Simulation summary

[an optimally tuned hybrid (PBE-based)] TiSn2O6 [P4_2/mnm]: short-range HFX fraction αSR (tuned) = 23.8 %, mean-square spread of the Wannier orbital chosen for optimal tuning = 0.94 Å²
[an optimally tuned hybrid (PBE-based)] Zn3BeSe4 [P-43m]: short-range HFX fraction αSR (tuned) = 34.5 %, mean-square spread of the Wannier orbital chosen for optimal tuning = 2.95 Å²
[an optimally tuned hybrid (PBE-based)] weberite calcium pyroantimonate: short-range HFX fraction αSR (tuned) = 28.6 %, mean-square spread of the Wannier orbital chosen for optimal tuning = 1.00 Å²
[an optimally tuned hybrid (PBE-based)] BeGeAs2 [I-42d]: short-range HFX fraction αSR (tuned) = 25.4 %, mean-square spread of the Wannier orbital chosen for optimal tuning = 3.20 Å²